Computed values

Q: What does r2SCAN+rVV10 give for GaBi2Te (space group P4/mmm)?
A: The energy of formation is 0.00 eV/atom.

Task: estimate the r2SCAN result for the (100) surface of In2Ga3P3S3 (space group Pmm2).
Answer: surface energy 0.66 J/m2

Q: What does r2SCAN give for Rh2ScLu (space group #225)?
A: The energy of formation is -1.03 eV/atom.

Task: estimate the r2SCAN result for Mn4TcGe3 (space group #162).
Answer: energy of the cheapest swap of two unlike atoms 0.08 eV

Q: What does HSE06 give for orthorhombic Ba2SiO4 (space group Pnma)?
A: The calculated least direct gap is 6.42 eV and the calculated band gap with spin-orbit coupling is 6.43 eV.

Q: What does r2SCAN give for the (101) facet of NiCoSi4 (space group #123) (spin-paired calculation)?
A: The work function is 5.01 eV.

Q: What does r2SCAN give for ScRuB2 (space group Pnma)?
A: The energy of formation is -0.76 eV/atom.

Task: estimate the r2SCAN result for the (001) facet of Zr3HfN (space group #31).
Answer: surface energy 2.07 J/m2

Task: estimate the r2SCAN+rVV10 result for Zn2CdCa2Se5 (space group #119).
Answer: energy of formation -1.22 eV/atom

Q: What does r2SCAN+rVV10 give for Zr3Y2Ge4 (space group #14)?
A: The density is 6.59 g/cm³, the energy above competing phases is -30 meV/atom, the cohesive energy is 5.77 eV/atom and the states at Fermi level is 0.60 per eV per atom.

Q: What does the study of a defect in HSE06 (with r2SCAN+rVV10's lattice and size correction) give for Zr replacing Sr (Zr_Sr) in Sr2SBr2 (space group #164)?
A: The defect's donor level by HSE06, below the conduction-band bottom is 1.26 eV, the defect's acceptor level by HSE06, above the valence-band top is 4.12 eV and the defect's deepest level by HSE06, from the nearer band edge is 2.19 eV.

Task: estimate the r2SCAN result for MgKAsO4 (space group #148).
Answer: energy of formation -2.16 eV/atom

Task: estimate the r2SCAN+rVV10 result for testibiopalladite (PdSbTe).
Answer: bulk modulus 91 GPa

Task: estimate the PBE0 result for TiAg3La2Ca3F18 (space group #1).
Answer: density 5.13 g/cm³ and energy above competing phases 106 meV/atom

Q: What does r2SCAN give for InNi2Tb2 (space group #65)?
A: The density is 9.00 g/cm³, the energy above competing phases is -32 meV/atom and the states at Fermi level is 0.53 per eV per atom.

Q: What does r2SCAN+rVV10 give for TiTeS (space group #156)?
A: The exfoliation energy is 20.6 meV/Å².

Q: What does r2SCAN give for the (221) surface of CsCl-type LaTl (space group Pm-3m)?
A: The surface energy is 0.81 J/m2.

Q: What does r2SCAN+rVV10 give for Y2IrO6 (space group P21/c)?
A: The volume is 12.7 Å³/atom.

Q: What does r2SCAN give for the (110) surface of Pd4ZnIn3 (space group P4/mmm)?
A: The adsorption energy of whole H2S in r2SCAN is -0.32 eV.

Q: What does r2SCAN give for Ru2TaTi (space group #225)?
A: The bulk modulus is 252 GPa.

Task: estimate the HSE06+D3 result for BeCu2GeSe4 (space group #82).
Answer: net moment 0.00 μB/atom

Task: estimate the r2SCAN result for Ba2Pt (space group R-3m).
Answer: volume 46.0 Å³/atom

Q: What does r2SCAN give for L21 ZnCo2Ge?
A: The shear modulus is 85 GPa and the Young's modulus is 221 GPa.

Task: estimate the r2SCAN result for HfNb2B4 (space group Immm).
Answer: volume 10.8 Å³/atom